Relaxed structures from a DFT study of the reaction O-H* + O-Zn(OH)* → (O)2Zn* + H2O (condensation; following O-H* + ZnMe2 → O-ZnMe* + CH4 and then O-ZnMe* + H2O → O-Zn(OH)* + CH4; the grafted Zn is bonded to one O and two OH of the surface) on hydroxylated α-Al2O3(0001), with 15.3 bridging OH per nm²

They can include metastable forms, forms that only their symmetry keeps from distorting, and reference structures, such as a clean host or a free molecule. Many lattices were held, and may come from another functional. Learned potentials proposed many of the starting structures, and made any amorphous part.

A slab (49 Al, 21 H, 85 O and 1 Zn atoms), relaxed in r2SCAN+rVV10 with the first 35 atoms held:
156
Lattice="12.5758 0 0 -6.2879 10.891 0 0 0 22.5" pbc="T T F"
Al 0.001 0 6
Al 8.085 1.556 6
Al 3.594 3.112 6
Al -0.897 4.668 6
Al 7.187 6.224 6
Al 2.696 7.78 6
Al -1.796 9.335 6
O 11.002 0.59 6.137
O 1.299 1.069 6.137
O 3.871 1.453 6.137
O 6.511 2.146 6.137
O 9.383 2.625 6.137
O -0.621 3.009 6.137
O 2.019 3.702 6.137
O 4.892 4.181 6.137
O 7.464 4.565 6.137
O -2.472 5.258 6.137
O 0.401 5.737 6.137
O 2.972 6.121 6.137
O 5.612 6.814 6.137
O -4.091 7.293 6.137
O -1.519 7.677 6.137
O 1.121 8.369 6.137
O 3.994 8.848 6.137
O 6.565 9.233 6.137
O -3.37 9.925 6.137
O -0.498 10.404 6.137
O 2.074 10.788 6.137
Al 5.39 1.038 7.002
Al 0.899 2.594 7.002
Al 8.984 4.149 7.002
Al 4.492 5.705 7.002
Al 0.001 7.261 7.002
Al -4.49 8.817 7.002
Al 3.594 10.373 7.002
Al 2.696 0.517 7.279
Al 10.779 2.072 7.279
Al 6.291 3.63 7.278
Al 1.796 5.19 7.277
Al -2.694 6.744 7.278
Al 5.391 8.298 7.279
Al 0.898 9.855 7.28
O 4.272 0.072 8.282
O 6.785 0.562 8.276
O 9.601 0.932 8.277
O -0.213 1.619 8.282
O 2.294 2.117 8.282
O 5.104 2.49 8.279
O 7.872 3.176 8.28
O 10.385 3.666 8.278
O 0.614 4.04 8.279
O 3.376 4.735 8.278
O 5.89 5.224 8.276
O 8.704 5.596 8.277
O -1.116 6.291 8.272
O 1.398 6.784 8.277
O 4.21 7.155 8.275
O 6.975 7.841 8.28
O -3.092 8.338 8.277
O -0.288 8.714 8.274
O 2.481 9.405 8.276
O 4.992 9.891 8.274
O -4.773 10.266 8.279
Al 3.595 3.115 9.142
Al -0.902 4.67 9.142
Al 6.288 10.881 9.147
Al 8.087 1.552 9.156
Al 7.195 6.217 9.151
Al 2.697 7.789 9.158
Al -1.797 9.338 9.16
Al 5.386 1.042 9.612
Al 0.896 2.584 9.602
Al 8.983 4.14 9.61
Al 4.498 5.712 9.596
Al -0.004 7.275 9.599
Al -4.486 8.806 9.61
Al 3.587 10.367 9.61
O 0.194 5.621 10.435
O 2.976 6.355 10.441
O 8.36 0.131 10.453
O 11.191 0.463 10.465
O 1.111 0.957 10.473
O 3.853 1.691 10.469
O 6.692 2.043 10.463
O 9.204 2.515 10.471
O -0.611 3.206 10.48
O 2.192 3.61 10.474
O 4.7 4.082 10.463
O 7.466 4.785 10.46
O -2.281 5.124 10.465
O 5.805 6.693 10.459
O 8.312 7.178 10.468
O -1.516 7.891 10.462
O 1.301 8.274 10.451
O 3.806 8.735 10.46
O 6.563 9.44 10.457
O -3.181 9.801 10.466
O -0.694 10.304 10.459
Al 1.779 5.263 11.311
Al 2.698 0.503 11.372
Al 10.783 2.042 11.399
Al 6.294 3.629 11.392
Al -2.666 6.727 11.391
Al 5.38 8.268 11.384
Al 0.9 9.882 11.393
Al 8.066 1.581 11.732
Al 3.578 3.152 11.699
Al -0.91 4.629 11.711
Al 7.185 6.235 11.717
Al 2.646 7.796 11.75
Al -1.788 9.346 11.741
Al 6.257 10.852 11.712
O 4.047 0.006 12.603
O 6.912 0.477 12.571
H 4.816 0.602 12.65
O 9.606 1.085 12.56
O 2.376 2.078 12.614
O 5.09 2.675 12.57
O 7.66 3.105 12.625
O -2.01 3.512 12.618
O 0.675 4.296 12.632
O 3.185 4.701 12.611
O 6.04 5.115 12.594
H 3.948 5.315 12.609
O 8.729 5.757 12.566
O -1.287 6.151 12.617
H -0.43 6.614 12.604
O 1.479 6.693 12.57
O 4.205 7.294 12.557
O 6.768 7.748 12.621
O -2.899 8.2 12.622
H 7.518 8.368 12.639
O -0.248 9.003 12.623
O 2.282 9.34 12.604
O 5.133 9.733 12.597
H 3.038 9.951 12.63
O -4.757 10.439 12.551
O -0.448 1.448 12.664
H 1.084 3.417 12.688
H 8.403 3.733 12.654
H 0.397 1.901 12.758
H 0.182 8.17 12.856
H 7.135 0.11 13.43
H 6.387 4.847 13.449
H 5.491 9.467 13.448
H 9.771 1.298 13.479
H 2.727 1.817 13.473
H 5.258 2.902 13.486
H -1.642 3.27 13.472
H 8.884 6.019 13.474
H 4.366 7.525 13.473
H -2.489 7.944 13.454
H -4.542 10.568 13.474
Zn 1.784 5.563 14.032
O 2.043 4.931 15.691
H 1.681 5.494 16.379

A slab (49 Al, 21 H, 85 O and 1 Zn atoms), relaxed in r2SCAN+rVV10 with the first 35 atoms held:
156
Lattice="12.5758 0 0 -6.2879 10.891 0 0 0 22.5" pbc="T T F"
Al 0.001 0 6
Al 8.085 1.556 6
Al 3.594 3.112 6
Al -0.897 4.668 6
Al 7.187 6.224 6
Al 2.696 7.78 6
Al -1.796 9.335 6
O 11.002 0.59 6.137
O 1.299 1.069 6.137
O 3.871 1.453 6.137
O 6.511 2.146 6.137
O 9.383 2.625 6.137
O -0.621 3.009 6.137
O 2.019 3.702 6.137
O 4.892 4.181 6.137
O 7.464 4.565 6.137
O -2.472 5.258 6.137
O 0.401 5.737 6.137
O 2.972 6.121 6.137
O 5.612 6.814 6.137
O -4.091 7.293 6.137
O -1.519 7.677 6.137
O 1.121 8.369 6.137
O 3.994 8.848 6.137
O 6.565 9.233 6.137
O -3.37 9.925 6.137
O -0.498 10.404 6.137
O 2.074 10.788 6.137
Al 5.39 1.038 7.002
Al 0.899 2.594 7.002
Al 8.984 4.149 7.002
Al 4.492 5.705 7.002
Al 0.001 7.261 7.002
Al -4.49 8.817 7.002
Al 3.594 10.373 7.002
Al 2.696 0.517 7.279
Al 10.779 2.073 7.279
Al 6.291 3.63 7.278
Al 1.796 5.19 7.277
Al -2.694 6.744 7.277
Al 5.39 8.298 7.279
Al 0.898 9.855 7.279
O 4.272 0.072 8.283
O 6.785 0.562 8.277
O 9.601 0.932 8.278
O -0.213 1.619 8.282
O 2.294 2.117 8.282
O 5.104 2.491 8.28
O 7.872 3.176 8.281
O 10.384 3.666 8.277
O 0.613 4.04 8.278
O 3.376 4.735 8.278
O 5.891 5.224 8.276
O 8.704 5.596 8.277
O -1.117 6.291 8.271
O 1.398 6.785 8.277
O 4.21 7.155 8.275
O 6.975 7.842 8.28
O -3.092 8.338 8.277
O -0.288 8.714 8.275
O 2.48 9.405 8.276
O 4.992 9.892 8.275
O -4.773 10.266 8.279
Al 3.594 3.116 9.143
Al -0.902 4.671 9.142
Al 7.194 6.217 9.15
Al 6.289 10.882 9.148
Al 8.087 1.552 9.156
Al 2.697 7.789 9.158
Al -1.797 9.338 9.159
Al 5.386 1.042 9.612
Al 0.896 2.585 9.603
Al 8.983 4.14 9.61
Al 4.497 5.712 9.596
Al -0.004 7.276 9.599
Al -4.486 8.807 9.609
Al 3.587 10.367 9.61
O 0.194 5.622 10.434
O 2.976 6.355 10.441
O 8.36 0.132 10.454
O 11.19 0.462 10.466
O 1.11 0.957 10.473
O 3.853 1.692 10.469
O 6.692 2.043 10.464
O 9.203 2.516 10.471
O -0.611 3.207 10.479
O 2.192 3.611 10.473
O 4.699 4.083 10.465
O 7.466 4.785 10.46
O -2.281 5.125 10.464
O 5.805 6.692 10.459
O 8.312 7.179 10.468
O -1.516 7.892 10.462
O 1.301 8.275 10.451
O 3.806 8.736 10.461
O 6.563 9.44 10.457
O -3.181 9.801 10.467
O -0.694 10.305 10.46
Al 1.778 5.263 11.312
Al 2.698 0.503 11.373
Al 10.783 2.043 11.399
Al 6.293 3.63 11.392
Al -2.667 6.728 11.39
Al 5.38 8.268 11.383
Al 0.9 9.883 11.393
Al 8.066 1.582 11.734
Al 3.578 3.153 11.7
Al -0.911 4.63 11.71
Al 7.185 6.235 11.716
Al -1.787 9.347 11.74
Al 6.257 10.852 11.712
Al 2.647 7.797 11.75
O 4.046 0.007 12.603
O 6.914 0.477 12.574
O 9.607 1.087 12.562
O 2.374 2.08 12.613
O 5.089 2.676 12.571
O 7.661 3.106 12.627
O -2.009 3.513 12.617
O 0.674 4.298 12.629
O 3.183 4.701 12.614
O 6.044 5.115 12.597
H 3.947 5.316 12.612
O 8.728 5.758 12.567
O -1.288 6.151 12.617
H -0.432 6.614 12.604
O 1.479 6.695 12.571
O 4.206 7.293 12.556
O 6.769 7.749 12.621
O -2.898 8.2 12.624
H 7.519 8.368 12.636
O -0.247 9.003 12.625
O 2.282 9.341 12.605
O 5.134 9.732 12.599
H 3.039 9.951 12.632
O -4.757 10.439 12.551
H 4.815 0.603 12.652
O -0.447 1.45 12.663
H 1.083 3.419 12.688
H 8.404 3.733 12.652
H 0.399 1.902 12.753
H 0.184 8.168 12.849
H 7.142 0.106 13.43
H 6.409 4.837 13.441
H -2.476 7.939 13.449
H 5.502 9.46 13.444
H 9.775 1.305 13.479
H 2.719 1.823 13.476
H 5.251 2.91 13.486
H -1.642 3.275 13.473
H 8.88 6.033 13.472
H 4.368 7.524 13.472
H -4.54 10.565 13.474
Zn 1.778 5.567 14.033
O 2.007 4.922 15.691
H 1.627 5.479 16.374

A slab (49 Al, 21 H, 85 O and 1 Zn atoms), relaxed in r2SCAN+rVV10 with the first 35 atoms held:
156
Lattice="12.5758 0 0 -6.2879 10.891 0 0 0 22.5" pbc="T T F"
Al 0.001 0 6
Al 8.085 1.556 6
Al 3.594 3.112 6
Al -0.897 4.668 6
Al 7.187 6.224 6
Al 2.696 7.78 6
Al -1.796 9.335 6
O 11.002 0.59 6.137
O 1.299 1.069 6.137
O 3.871 1.453 6.137
O 6.511 2.146 6.137
O 9.383 2.625 6.137
O -0.621 3.009 6.137
O 2.019 3.702 6.137
O 4.892 4.181 6.137
O 7.464 4.565 6.137
O -2.472 5.258 6.137
O 0.401 5.737 6.137
O 2.972 6.121 6.137
O 5.612 6.814 6.137
O -4.091 7.293 6.137
O -1.519 7.677 6.137
O 1.121 8.369 6.137
O 3.994 8.848 6.137
O 6.565 9.233 6.137
O -3.37 9.925 6.137
O -0.498 10.404 6.137
O 2.074 10.788 6.137
Al 5.39 1.038 7.002
Al 0.899 2.594 7.002
Al 8.984 4.149 7.002
Al 4.492 5.705 7.002
Al 0.001 7.261 7.002
Al -4.49 8.817 7.002
Al 3.594 10.373 7.002
Al 2.696 0.517 7.279
Al 10.779 2.072 7.278
Al 6.292 3.631 7.278
Al 1.796 5.19 7.276
Al -2.693 6.744 7.278
Al 5.39 8.298 7.282
Al 0.899 9.854 7.281
O 4.274 0.071 8.284
O 6.786 0.56 8.274
O 9.601 0.929 8.276
O -0.211 1.615 8.278
O 2.297 2.113 8.275
O 5.106 2.489 8.277
O 7.869 3.179 8.276
O 10.378 3.667 8.27
O 0.614 4.04 8.276
O 3.381 4.737 8.275
O 5.894 5.23 8.277
O 8.703 5.6 8.275
O -1.118 6.29 8.268
O 1.4 6.784 8.279
O 4.208 7.154 8.283
O 6.974 7.849 8.283
O -3.092 8.342 8.278
O -0.285 8.712 8.278
O 2.478 9.399 8.282
O 4.992 9.889 8.279
O -4.772 10.27 8.283
Al 3.596 3.113 9.131
Al -0.91 4.667 9.143
Al 8.087 1.552 9.15
Al 7.197 6.227 9.151
Al 2.696 7.785 9.171
Al -1.797 9.337 9.163
Al 6.288 10.882 9.154
Al 5.392 1.034 9.611
Al 0.894 2.589 9.594
Al 8.984 4.148 9.605
Al 4.502 5.715 9.6
Al -0.008 7.272 9.596
Al -4.482 8.819 9.616
Al 3.587 10.361 9.612
O -0.637 3.201 10.442
O 2.226 3.598 10.435
O 0.191 5.623 10.421
O 8.356 0.12 10.452
O 11.193 0.467 10.463
O 1.12 0.984 10.488
O 3.868 1.685 10.471
O 6.697 2.04 10.457
O 9.186 2.512 10.452
O 4.725 4.082 10.455
O 7.473 4.797 10.457
O -2.28 5.128 10.461
O 2.968 6.337 10.462
O 5.805 6.706 10.468
O 8.313 7.187 10.467
O -1.516 7.891 10.463
O 1.3 8.246 10.478
O 3.804 8.733 10.47
O 6.577 9.466 10.474
O -3.182 9.811 10.478
O -0.685 10.296 10.46
Al 1.75 5.192 11.273
Al 2.711 0.521 11.405
Al 10.745 2.046 11.366
Al 6.321 3.642 11.38
Al -2.66 6.722 11.392
Al 5.386 8.302 11.386
Al 0.905 9.865 11.397
Al -0.01 0.035 11.73
Al 8.048 1.57 11.726
Al 3.643 3.133 11.684
Al -0.883 4.613 11.721
Al 7.186 6.258 11.718
Al -1.789 9.351 11.742
Al 2.637 7.75 11.779
O 9.585 1.072 12.539
H 1.661 2.683 12.504
O 5.151 2.666 12.547
O 0.667 4.143 12.535
O 4.06 0.007 12.602
O 6.912 0.461 12.578
O 7.679 3.108 12.618
O 10.506 3.53 12.578
H 8.446 3.709 12.632
O 3.253 4.69 12.588
O 6.059 5.123 12.599
H 3.978 5.35 12.582
O 8.725 5.773 12.571
O -1.286 6.142 12.627
H -0.422 6.591 12.623
O 4.222 7.308 12.568
O 6.773 7.774 12.627
O -2.899 8.201 12.619
O -0.249 8.994 12.63
O 2.282 9.315 12.616
O 5.157 9.78 12.613
H 3.044 9.918 12.63
O -4.757 10.505 12.602
H 4.822 0.608 12.665
O -0.491 1.53 12.653
O 2.466 2.14 12.689
H 0.089 2.305 12.708
O 1.495 6.636 12.653
H 7.526 8.39 12.658
H 0.162 8.159 12.883
H 7.154 0.089 13.43
H 6.448 4.827 13.427
H 5.565 9.485 13.433
H 9.784 1.266 13.455
H 5.314 2.846 13.472
H -1.758 3.277 13.45
H 8.876 6.063 13.471
H 4.375 7.564 13.479
H -2.493 7.957 13.456
H -4.55 10.86 13.469
Zn 1.704 5.153 13.822
H 2.436 2.932 14.216
O 2.249 3.576 14.981
H 1.538 3.163 15.485

A slab (49 Al, 19 H, 84 O and 1 Zn atoms), relaxed in r2SCAN+rVV10 with the first 35 atoms held:
153
Lattice="12.5758 0 0 -6.2879 10.891 0 0 0 22.5" pbc="T T F"
Al 0.001 0 6
Al 8.085 1.556 6
Al 3.594 3.112 6
Al -0.897 4.668 6
Al 7.187 6.224 6
Al 2.696 7.78 6
Al -1.796 9.335 6
O 11.002 0.59 6.137
O 1.299 1.069 6.137
O 3.871 1.453 6.137
O 6.511 2.146 6.137
O 9.383 2.625 6.137
O -0.621 3.009 6.137
O 2.019 3.702 6.137
O 4.892 4.181 6.137
O 7.464 4.565 6.137
O -2.472 5.258 6.137
O 0.401 5.737 6.137
O 2.972 6.121 6.137
O 5.612 6.814 6.137
O -4.091 7.293 6.137
O -1.519 7.677 6.137
O 1.121 8.369 6.137
O 3.994 8.848 6.137
O 6.565 9.233 6.137
O -3.37 9.925 6.137
O -0.498 10.404 6.137
O 2.074 10.788 6.137
Al 5.39 1.038 7.002
Al 0.899 2.594 7.002
Al 8.984 4.149 7.002
Al 4.492 5.705 7.002
Al 0.001 7.261 7.002
Al -4.49 8.817 7.002
Al 3.594 10.373 7.002
Al 2.694 0.521 7.278
Al 10.78 2.076 7.28
Al 6.288 3.632 7.279
Al 1.798 5.185 7.28
Al -2.696 6.74 7.28
Al 5.39 8.297 7.28
Al 0.901 9.854 7.278
O 4.275 0.065 8.277
O 6.786 0.556 8.277
O 9.598 0.931 8.274
O -0.217 1.627 8.278
O 2.295 2.118 8.275
O 5.104 2.486 8.276
O 7.867 3.177 8.277
O 10.379 3.671 8.281
O 0.611 4.049 8.286
O 3.377 4.735 8.274
O 5.89 5.227 8.273
O 8.701 5.6 8.277
O -1.111 6.284 8.285
O 1.397 6.779 8.281
O 4.209 7.156 8.276
O 6.975 7.846 8.279
O -3.088 8.337 8.284
O -0.284 8.706 8.277
O 2.479 9.398 8.28
O 4.993 9.895 8.274
O -4.772 10.268 8.276
Al 0.003 0.005 9.145
Al 8.087 1.556 9.149
Al 3.589 3.118 9.147
Al -1.789 9.336 9.145
Al -0.904 4.66 9.174
Al 7.187 6.22 9.152
Al 2.702 7.774 9.166
Al 5.383 1.044 9.601
Al 0.894 2.612 9.614
Al 8.975 4.148 9.61
Al 4.49 5.706 9.61
Al 0.009 7.232 9.576
Al -4.498 8.811 9.606
Al 3.596 10.368 9.601
O 8.364 0.128 10.444
O 11.186 0.476 10.458
O 1.103 0.973 10.457
O 3.863 1.676 10.454
O 6.693 2.027 10.462
O 9.189 2.516 10.463
O -0.63 3.235 10.472
O 2.205 3.598 10.467
O 4.711 4.069 10.45
O 7.454 4.786 10.456
O -2.296 5.141 10.474
O 0.201 5.639 10.506
O 2.977 6.343 10.459
O 5.802 6.705 10.454
O 8.3 7.185 10.468
O -1.512 7.88 10.48
O 1.291 8.257 10.462
O 3.806 8.742 10.46
O 6.566 9.463 10.455
O -3.197 9.827 10.459
O -0.7 10.3 10.461
Al 2.672 0.548 11.377
Al 10.771 2.061 11.38
Al 6.287 3.625 11.379
Al -2.715 6.715 11.427
Al 5.399 8.308 11.382
Al 0.932 9.882 11.356
Al 1.822 5.202 11.452
Al 12.549 0.02 11.715
Al 8.053 1.571 11.725
Al 3.583 3.127 11.703
Al 7.136 6.245 11.721
H -0.375 8.178 11.734
Al -1.891 9.425 11.717
Al -0.958 4.679 11.758
Al 2.707 7.776 11.756
O 4.276 7.329 12.534
O -0.298 8.824 12.486
O 4.055 0.022 12.639
O 6.915 0.415 12.579
O 9.593 1.073 12.552
O -0.428 1.537 12.623
O 2.432 2.011 12.595
H 0.324 2.156 12.631
O 5.119 2.63 12.552
O 7.652 3.088 12.627
O 10.504 3.508 12.609
H 8.412 3.698 12.643
O 0.608 4.231 12.588
O 3.187 4.595 12.636
O 6.025 5.097 12.605
O 8.653 5.753 12.564
O 6.772 7.779 12.618
O -2.966 8.244 12.59
H 7.543 8.373 12.63
O 2.268 9.324 12.599
O 5.141 9.788 12.6
H 3.019 9.943 12.641
O -4.767 10.449 12.558
H 4.811 0.639 12.652
H 3.892 5.257 12.716
O -1.453 6.132 12.716
O 1.726 6.629 12.676
Zn 0.069 6.968 13.241
H 7.24 0.076 13.418
H 2.829 1.73 13.424
H -1.678 3.224 13.438
H 6.444 4.813 13.422
H 5.522 9.48 13.427
H 9.766 1.311 13.464
H 5.263 2.928 13.452
H 0.93 4.331 13.485
H 8.9 5.918 13.473
H 4.416 7.469 13.47
H -2.653 8 13.464
H -4.618 10.724 13.463

A slab (49 Al, 19 H, 84 O and 1 Zn atoms), relaxed in r2SCAN+rVV10 with the first 35 atoms held:
153
Lattice="12.5758 0 0 -6.2879 10.891 0 0 0 22.5" pbc="T T F"
Al 0.001 0 6
Al 8.085 1.556 6
Al 3.594 3.112 6
Al -0.897 4.668 6
Al 7.187 6.224 6
Al 2.696 7.78 6
Al -1.796 9.335 6
O 11.002 0.59 6.137
O 1.299 1.069 6.137
O 3.871 1.453 6.137
O 6.511 2.146 6.137
O 9.383 2.625 6.137
O -0.621 3.009 6.137
O 2.019 3.702 6.137
O 4.892 4.181 6.137
O 7.464 4.565 6.137
O -2.472 5.258 6.137
O 0.401 5.737 6.137
O 2.972 6.121 6.137
O 5.612 6.814 6.137
O -4.091 7.293 6.137
O -1.519 7.677 6.137
O 1.121 8.369 6.137
O 3.994 8.848 6.137
O 6.565 9.233 6.137
O -3.37 9.925 6.137
O -0.498 10.404 6.137
O 2.074 10.788 6.137
Al 5.39 1.038 7.002
Al 0.899 2.594 7.002
Al 8.984 4.149 7.002
Al 4.492 5.705 7.002
Al 0.001 7.261 7.002
Al -4.49 8.817 7.002
Al 3.594 10.373 7.002
Al 2.695 0.52 7.279
Al 10.78 2.075 7.279
Al 6.288 3.633 7.279
Al 1.798 5.187 7.28
Al -2.696 6.742 7.28
Al 5.391 8.297 7.279
Al 0.9 9.853 7.278
O 4.274 0.067 8.281
O 6.784 0.556 8.276
O 9.597 0.931 8.275
O -0.218 1.628 8.279
O 2.293 2.12 8.279
O 5.102 2.485 8.278
O 7.868 3.175 8.277
O 10.38 3.669 8.283
O 0.609 4.048 8.287
O 3.377 4.735 8.274
O 5.893 5.225 8.273
O 8.701 5.597 8.277
O -1.112 6.286 8.283
O 1.398 6.779 8.277
O 4.212 7.155 8.274
O 6.976 7.847 8.278
O -3.088 8.339 8.283
O -0.283 8.708 8.276
O 2.482 9.397 8.278
O 4.994 9.896 8.271
O -4.771 10.271 8.276
Al 0.003 0.005 9.141
Al 8.084 1.554 9.145
Al 3.588 3.121 9.146
Al -0.905 4.668 9.168
Al 7.191 6.221 9.157
Al 2.704 7.77 9.164
Al -1.789 9.333 9.153
Al 5.377 1.041 9.602
Al 0.894 2.617 9.613
Al 8.979 4.148 9.608
Al 4.496 5.706 9.61
Al 0.01 7.24 9.58
Al -4.492 8.811 9.608
Al 3.594 10.362 9.597
O 8.358 0.119 10.443
O 4.717 4.068 10.449
O 6.567 9.464 10.45
O 11.18 0.473 10.455
O 1.093 0.979 10.465
O 3.853 1.683 10.463
O 6.687 2.021 10.464
O 9.182 2.512 10.467
O -0.635 3.228 10.48
O 2.197 3.606 10.481
O 7.465 4.77 10.464
O -2.297 5.139 10.477
O 0.21 5.64 10.496
O 2.986 6.348 10.453
O 5.816 6.69 10.452
O 8.305 7.182 10.463
O -1.51 7.89 10.47
O 1.301 8.26 10.452
O 3.821 8.741 10.456
O -3.193 9.833 10.461
O -0.699 10.303 10.467
Al 2.664 0.548 11.372
Al 10.759 2.058 11.369
Al 6.294 3.618 11.384
Al -2.702 6.748 11.434
Al 5.419 8.287 11.377
Al 0.925 9.857 11.361
Al 1.829 5.24 11.474
Al 12.531 -0.001 11.709
Al 8.035 1.528 11.717
Al 3.589 3.144 11.696
Al -0.93 4.678 11.736
Al 7.173 6.221 11.731
Al 2.731 7.798 11.75
Al -1.871 9.439 11.735
H -0.369 8.124 11.804
O 9.594 1.079 12.544
O 4.294 7.315 12.527
O -0.287 8.814 12.505
O -4.776 10.475 12.55
O 4.039 0.052 12.634
O 6.903 0.389 12.582
O -0.458 1.524 12.626
H 0.366 2.03 12.603
O 2.386 2.063 12.608
O 5.111 2.631 12.56
O 7.646 3.036 12.643
H 8.481 3.525 12.643
O 10.472 3.544 12.614
O 3.202 4.61 12.626
O 6.059 5.079 12.611
O 6.786 7.772 12.597
O -2.965 8.277 12.576
H 7.575 8.341 12.62
O 2.287 9.338 12.593
O 5.141 9.768 12.603
H 3.033 9.963 12.623
H 4.79 0.676 12.655
O 0.601 4.359 12.662
H 3.898 5.28 12.717
O 8.681 5.896 12.65
O -1.419 6.141 12.667
O 1.745 6.675 12.662
H 1.061 3.606 13.042
H 9.15 5.12 12.964
Zn 0.1 6.892 13.308
H 7.223 0.049 13.423
H 2.774 1.764 13.437
H 6.474 4.83 13.443
H 5.531 9.455 13.424
H 9.772 1.264 13.466
H 5.247 2.95 13.454
H -1.713 3.275 13.452
H 4.434 7.458 13.462
H -2.768 7.942 13.453
H -4.594 10.647 13.473

A slab (49 Al, 19 H, 84 O and 1 Zn atoms), relaxed in r2SCAN+rVV10 with the first 35 atoms held:
153
Lattice="12.5758 0 0 -6.2879 10.891 0 0 0 22.5" pbc="T T F"
Al 0.001 0 6
Al 8.085 1.556 6
Al 3.594 3.112 6
Al -0.897 4.668 6
Al 7.187 6.224 6
Al 2.696 7.78 6
Al -1.796 9.335 6
O 11.002 0.59 6.137
O 1.299 1.069 6.137
O 3.871 1.453 6.137
O 6.511 2.146 6.137
O 9.383 2.625 6.137
O -0.621 3.009 6.137
O 2.019 3.702 6.137
O 4.892 4.181 6.137
O 7.464 4.565 6.137
O -2.472 5.258 6.137
O 0.401 5.737 6.137
O 2.972 6.121 6.137
O 5.612 6.814 6.137
O -4.091 7.293 6.137
O -1.519 7.677 6.137
O 1.121 8.369 6.137
O 3.994 8.848 6.137
O 6.565 9.233 6.137
O -3.37 9.925 6.137
O -0.498 10.404 6.137
O 2.074 10.788 6.137
Al 5.39 1.038 7.002
Al 0.899 2.594 7.002
Al 8.984 4.149 7.002
Al 4.492 5.705 7.002
Al 0.001 7.261 7.002
Al -4.49 8.817 7.002
Al 3.594 10.373 7.002
Al 2.695 0.52 7.278
Al 10.78 2.076 7.28
Al 6.288 3.632 7.278
Al 1.797 5.187 7.281
Al -2.695 6.74 7.28
Al 5.39 8.297 7.278
Al 0.9 9.854 7.278
O 4.274 0.066 8.28
O 6.785 0.557 8.277
O 9.598 0.931 8.274
O -0.216 1.627 8.278
O 2.294 2.119 8.279
O 5.102 2.486 8.277
O 7.868 3.176 8.277
O 10.381 3.669 8.281
O 0.612 4.049 8.288
O 3.375 4.736 8.275
O 5.89 5.226 8.271
O 8.702 5.598 8.276
O -1.111 6.285 8.284
O 1.396 6.78 8.28
O 4.209 7.156 8.274
O 6.976 7.845 8.278
O -3.089 8.337 8.282
O -0.285 8.708 8.276
O 2.48 9.399 8.279
O 4.994 9.895 8.272
O -4.771 10.268 8.276
Al 0.003 0.004 9.14
Al 8.086 1.555 9.149
Al 3.588 3.121 9.146
Al 7.189 6.217 9.15
Al -1.79 9.333 9.149
Al -0.902 4.664 9.172
Al 2.7 7.774 9.165
Al 5.381 1.042 9.603
Al 0.897 2.614 9.613
Al 8.977 4.145 9.609
Al 4.489 5.709 9.608
Al 0.007 7.24 9.584
Al -4.493 8.807 9.604
Al 3.593 10.368 9.599
O 8.361 0.129 10.445
O 4.711 4.07 10.446
O 11.186 0.471 10.457
O 1.102 0.972 10.461
O 3.856 1.68 10.462
O 6.691 2.028 10.462
O 9.19 2.514 10.464
O -0.627 3.224 10.474
O 2.196 3.604 10.483
O 7.456 4.782 10.454
O -2.292 5.134 10.469
O 0.203 5.645 10.512
O 2.981 6.352 10.454
O 5.807 6.701 10.451
O 8.302 7.18 10.465
O -1.517 7.884 10.474
O 1.294 8.268 10.459
O 3.815 8.745 10.456
O 6.568 9.457 10.451
O -3.194 9.822 10.46
O -0.699 10.301 10.466
Al 2.674 0.538 11.37
Al 10.773 2.053 11.379
Al 6.288 3.623 11.379
Al -2.706 6.714 11.421
Al 5.407 8.295 11.379
Al 0.925 9.88 11.368
Al 1.828 5.24 11.472
Al 8.053 1.569 11.724
Al 3.585 3.14 11.697
Al -0.95 4.662 11.75
Al 7.143 6.237 11.717
Al -1.871 9.407 11.721
Al 6.255 10.882 11.706
Al 2.721 7.81 11.751
H -0.301 8.124 11.825
O 4.284 7.324 12.528
O -0.289 8.82 12.519
O -4.764 10.452 12.547
O 4.046 0.025 12.629
O 6.91 0.422 12.581
H 4.806 0.638 12.649
O 9.596 1.072 12.554
O -0.428 1.504 12.631
H 0.393 2.014 12.602
O 2.395 2.047 12.61
O 5.108 2.632 12.556
O 7.652 3.085 12.626
O 10.52 3.494 12.61
H 8.406 3.703 12.642
O 3.194 4.607 12.628
O 6.028 5.093 12.602
O 8.658 5.743 12.559
O 6.782 7.771 12.615
O -2.964 8.24 12.597
H 7.562 8.353 12.624
O 2.283 9.351 12.595
O 5.143 9.769 12.599
H 3.021 9.985 12.629
O 0.599 4.372 12.665
H 3.897 5.27 12.72
O -1.453 6.127 12.7
O 1.745 6.68 12.666
H 1.04 3.63 13.085
Zn 0.095 6.837 13.304
H 7.232 0.089 13.423
H 2.795 1.749 13.434
H -1.665 3.235 13.449
H 6.448 4.812 13.42
H 5.523 9.462 13.426
H 9.759 1.322 13.464
H 5.252 2.938 13.453
H 8.904 5.921 13.466
H 4.413 7.469 13.465
H -2.618 7.98 13.455
H -4.595 10.66 13.465
